Relaxed structures from a DFT study of Zr on Zn's site in MgZnSe2 (P-4m2)

They can include metastable forms and reference structures, such as a clean host or a free molecule. Learned potentials proposed many of the starting structures, and made any amorphous part.

A periodic cell (Mg12Se24Zn11Zr, charge -2, net moment 2 μB), relaxed in HSE06:
48
Lattice="-4.0806 -8.1612 -5.8158 4.0806 -8.1612 5.8158 -8.1612 4.0806 5.8158" pbc="T T T"
Zn -6.211 -6.159 -2.891
Zn -1.988 -10.158 -2.805
Se -2.03 -8.036 -1.568
Se -6.073 -4.075 -1.567
Se -1.908 -12.192 -1.448
Se -6.11 -8.16 -1.448
Se -2.004 -3.883 -1.295
Mg -8.116 -4.09 -0.076
Mg -3.986 -12.244 0
Mg -8.165 -8.141 0.046
Mg -4.013 -8.14 0.012
Mg -0.024 -8.07 -0.008
Mg -4.085 -4.008 0.049
Mg 0.034 -4.05 0.109
Se -0.306 -14.399 1.351
Se -7.827 -2.109 1.421
Se -4.115 -10.203 1.506
Se -0.18 -10.063 1.473
Se -8.169 -6.069 1.503
Se -4.053 -6.079 1.517
Se 0.012 -6.086 1.587
Se -3.987 -1.957 1.557
Se 0.089 -1.979 1.562
Zr -10.216 -1.713 2.599
Zn -6.176 -10.202 2.84
Zn -2.094 -10.094 2.949
Zn -6.111 -6.079 2.855
Zn -1.946 -2.013 2.916
Zn -2.034 -6.151 2.962
Zn -5.969 -2.021 2.983
Zn 2.023 -6.122 3.074
Se -6.145 -8.138 4.131
Se 1.914 -8.247 4.159
Se -6.151 -12.181 4.337
Se -6.09 -4.081 4.327
Se -1.971 -4.052 4.297
Se -6.118 0.041 4.339
Se -2.204 -8.123 4.41
Mg 3.888 -8.251 5.661
Mg -0.011 -8.117 5.746
Mg -4.021 -4.04 5.809
Mg -7.921 -8.157 5.984
Mg -4.384 -8.155 6.002
Se -4.001 -5.995 7.335
Se -4.156 -2.021 7.335
Se -0.059 -6.113 7.352
Zn -6.182 -7.194 7.899
Zn -2.064 -6.062 8.752

A periodic cell (Mg12Se24Zn11Zr, charge +2), relaxed in DD-RSH-CAM:
48
Lattice="-4.0806 -8.1612 -5.8158 4.0806 -8.1612 5.8158 -8.1612 4.0806 5.8158" pbc="T T T"
Zr -2.041 -6.121 -2.9
Zn -6.255 -6.121 -2.823
Se -2.059 -12.261 -1.506
Se -6.118 -8.169 -1.507
Se -2.044 -8.225 -1.488
Se -6.103 -4.062 -1.508
Se -2.047 -4.021 -1.483
Mg -8.161 -4.142 -0.06
Mg -8.156 -8.167 0.005
Mg -4.158 -8.17 0.07
Mg -4.152 -4.081 0.081
Se -0.049 -14.282 1.482
Se -4.078 -10.216 1.507
Se -0.023 -10.223 1.509
Se -8.142 -6.115 1.502
Se -4.064 -6.126 1.52
Se -0.012 -6.126 1.514
Se -8.108 -2.032 1.492
Se -4.067 -2.022 1.509
Se -0.017 -2.024 1.51
Zn -10.195 -6.259 2.811
Zn -6.131 -10.202 2.873
Zn -2.066 -10.18 2.91
Zn -6.105 -6.132 2.907
Zn -2.034 -6.118 2.933
Zn -2.046 -2.059 2.931
Zn -5.984 -2.034 3.017
Se -6.114 -12.226 4.292
Se -6.116 -8.175 4.289
Se -2.029 -8.165 4.31
Se 2.023 -8.144 4.315
Se -6.123 -4.097 4.311
Se -2.046 -4.084 4.31
Se -6.122 0.027 4.315
Mg -8.158 -8.096 5.736
Mg -4.077 -8.082 5.748
Mg -0.012 -8.15 5.822
Mg -4.072 -4.075 5.815
Mg -0.02 -4.074 5.811
Mg -8.092 -4.085 5.875
Mg -8.092 -0.003 5.88
Se -4.075 -6.119 7.323
Se -0.009 -6.112 7.312
Se -4.089 -2.04 7.312
Zn -6.124 -5.986 8.632
Zn -2.034 -6.105 8.716
Zn -6.113 -2.042 8.705
Mg -4.074 -4.149 11.556

A periodic cell (Mg12Se24Zn11Zr, charge +1, net moment 1 μB), relaxed in DD-RSH-CAM:
48
Lattice="-4.0806 -8.1612 -5.8158 4.0806 -8.1612 5.8158 -8.1612 4.0806 5.8158" pbc="T T T"
Zn -6.233 -6.125 -2.867
Se -2.058 -12.274 -1.52
Se -2.039 -8.287 -1.483
Se -6.109 -8.164 -1.5
Se -6.101 -4.073 -1.509
Se -2.043 -3.952 -1.481
Mg -8.146 -8.165 0.005
Mg -4.112 -8.177 0.046
Mg -8.143 -4.108 -0.035
Mg -4.111 -4.066 0.05
Se -0.127 -14.28 1.468
Se -4.083 -10.219 1.512
Se -0.016 -10.224 1.49
Se -8.13 -6.118 1.499
Se -4.061 -6.122 1.503
Se -0.008 -6.124 1.479
Se -8.021 -2.03 1.479
Se -4.031 -2.018 1.508
Se 0.011 -2.019 1.498
Zn -10.18 -6.223 2.847
Zn -6.126 -10.203 2.897
Zn -2.05 -10.196 2.903
Zn -6.097 -6.125 2.908
Zn -2.025 -6.115 2.907
Zr -10.201 -2.042 2.902
Zn -2.008 -2.044 2.921
Zn -5.996 -2.029 2.968
Se -6.116 -12.226 4.317
Se -6.109 -8.169 4.305
Se -2.024 -8.16 4.292
Se 2.018 -8.129 4.297
Se -6.105 -4.088 4.311
Se -2.032 -4.082 4.3
Se -6.112 0.017 4.325
Mg -8.168 -8.135 5.752
Mg -4.057 -8.117 5.772
Mg -0.008 -8.147 5.817
Mg -8.117 -4.096 5.837
Mg -4.06 -4.078 5.811
Mg -0.009 -4.081 5.812
Mg -8.125 0.014 5.846
Se -4.082 -6.117 7.317
Se -0.045 -6.114 7.32
Se -4.076 -2.043 7.312
Zn -2.061 -6.108 8.735
Zn -6.134 -6.017 8.663
Zn -6.12 -2.041 8.687
Mg -4.095 -4.107 11.576

A periodic cell (Mg12Se24Zn11Zr, net moment 2 μB), relaxed in DD-RSH-CAM:
48
Lattice="-4.0806 -8.1612 -5.8158 4.0806 -8.1612 5.8158 -8.1612 4.0806 5.8158" pbc="T T T"
Zn -6.201 -6.134 -2.924
Zr -2.042 -6.126 -2.906
Se -2.07 -12.274 -1.527
Se -6.116 -8.152 -1.493
Se -6.102 -4.099 -1.526
Se -2.04 -8.315 -1.396
Se -2.042 -3.93 -1.404
Mg -8.155 -8.156 0.007
Mg -8.132 -4.1 -0.029
Mg -4.109 -4.048 0.04
Mg 0.021 -4.042 0.037
Mg -4.107 -8.189 0.05
Se -0.162 -14.286 1.404
Se -7.995 -2.032 1.413
Se -4.101 -10.231 1.534
Se -0.003 -10.236 1.509
Se -8.145 -6.116 1.509
Se -4.077 -6.115 1.503
Se 0 -6.12 1.474
Se -4.032 -2.009 1.525
Se 0.027 -2.006 1.525
Zn -6.136 -10.21 2.928
Zn -2.044 -10.212 2.904
Zn 2.023 -10.155 2.902
Zn -10.181 -6.17 2.909
Zn -6.108 -6.116 2.913
Zn -2.024 -6.109 2.885
Zn -6.047 -2.022 2.925
Zn -2.002 -2.029 2.924
Se -6.128 -12.245 4.33
Se -6.118 -8.159 4.313
Se -2.023 -8.152 4.27
Se 2.007 -8.133 4.285
Se -6.109 -4.075 4.311
Se -2.036 -4.081 4.301
Se -6.121 0.011 4.329
Mg -0.013 -8.155 5.811
Mg 4.04 -8.182 5.775
Mg -8.191 -8.149 5.768
Mg -4.048 -8.132 5.778
Mg -8.126 -4.115 5.845
Mg -4.068 -4.08 5.812
Mg -0.009 -4.087 5.817
Se -4.102 -6.118 7.318
Se -0.069 -6.123 7.318
Se -4.075 -2.041 7.316
Zn -2.082 -6.118 8.737
Zn -6.127 -2.042 8.694

A periodic cell (Mg12Se24Zn11Zr, charge -1, net moment 1 μB), relaxed in DD-RSH-CAM with forces of up to 0.10 eV/Å left:
48
Lattice="-4.0806 -8.1612 -5.8158 4.0806 -8.1612 5.8158 -8.1612 4.0806 5.8158" pbc="T T T"
Zn -1.994 -10.171 -2.828
Zn -6.241 -6.146 -2.844
Se -2.039 -8.034 -1.572
Se -1.941 -12.21 -1.453
Se -6.077 -4.059 -1.524
Se -6.108 -8.162 -1.438
Se -1.987 -3.95 -1.317
Mg -8.133 -4.085 -0.065
Mg -4.009 -12.237 -0.001
Mg -4.021 -8.132 0.017
Mg -0.023 -8.059 -0.01
Mg -8.159 -8.137 0.051
Mg 0.05 -4.059 0.124
Mg -4.075 -4.024 0.056
Se -0.269 -14.374 1.389
Se -0.166 -10.075 1.443
Se -4.101 -10.196 1.491
Se -8.166 -6.064 1.493
Se -4.054 -6.085 1.511
Se -7.885 -2.077 1.453
Se -4.004 -1.967 1.532
Se 0.071 -1.975 1.545
Se 0.01 -6.094 1.58
Zr -10.231 -1.734 2.601
Zn -6.165 -10.2 2.832
Zn -2.088 -10.111 2.945
Zn -6.112 -6.075 2.859
Zn -1.967 -2.019 2.92
Zn -2.037 -6.141 2.965
Zn -5.954 -2.022 3.008
Zn 2.031 -6.152 3.054
Se 1.94 -8.269 4.189
Se -6.143 -8.138 4.158
Se -6.145 -12.178 4.342
Se -6.101 -4.08 4.34
Se -1.99 -4.053 4.316
Se -2.165 -8.134 4.409
Se -6.114 0.04 4.357
Mg 3.917 -8.246 5.663
Mg 0.009 -8.116 5.754
Mg -4.038 -4.038 5.813
Mg -7.983 -8.129 5.911
Mg -4.312 -8.126 5.928
Se -0.048 -6.107 7.341
Se -4.008 -6.013 7.317
Se -4.148 -2.019 7.323
Zn -6.185 -7.122 7.908
Zn -2.059 -6.074 8.758

A periodic cell (Mg12Se24Zn11Zr, charge -2, net moment 2 μB), relaxed in DD-RSH-CAM:
48
Lattice="-4.0806 -8.1612 -5.8158 4.0806 -8.1612 5.8158 -8.1612 4.0806 5.8158" pbc="T T T"
Zn -6.205 -6.16 -2.895
Zn -1.987 -10.159 -2.803
Se -2.031 -8.032 -1.556
Se -6.072 -4.077 -1.555
Se -1.906 -12.198 -1.433
Se -6.11 -8.159 -1.434
Se -2.002 -3.896 -1.282
Mg -8.115 -4.091 -0.075
Mg -3.985 -12.244 -0.001
Mg -8.165 -8.141 0.046
Mg -4.013 -8.138 0.012
Mg -0.025 -8.064 -0.009
Mg -4.083 -4.007 0.047
Mg 0.035 -4.049 0.107
Se -0.299 -14.405 1.337
Se -7.837 -2.112 1.41
Se -4.114 -10.203 1.492
Se -0.189 -10.059 1.453
Se -8.17 -6.072 1.489
Se -4.053 -6.078 1.504
Se -3.99 -1.957 1.542
Se 0.091 -1.981 1.549
Se 0.013 -6.084 1.576
Zr -10.218 -1.719 2.606
Zn -6.175 -10.205 2.84
Zn -6.112 -6.075 2.854
Zn -1.947 -2.01 2.915
Zn -2.095 -10.093 2.953
Zn -2.035 -6.152 2.963
Zn -5.976 -2.02 2.978
Zn 2.026 -6.129 3.07
Se -6.145 -8.137 4.138
Se 1.913 -8.265 4.165
Se -6.092 -4.077 4.34
Se -1.97 -4.05 4.309
Se -6.151 -12.183 4.352
Se -2.207 -8.122 4.428
Se -6.117 0.04 4.351
Mg 3.886 -8.255 5.66
Mg -0.011 -8.121 5.743
Mg -4.021 -4.036 5.806
Mg -7.915 -8.16 5.988
Mg -4.391 -8.156 6.007
Se -0.055 -6.114 7.334
Se -3.995 -5.99 7.317
Se -4.155 -2.02 7.32
Zn -6.183 -7.152 7.932
Zn -2.061 -6.063 8.752
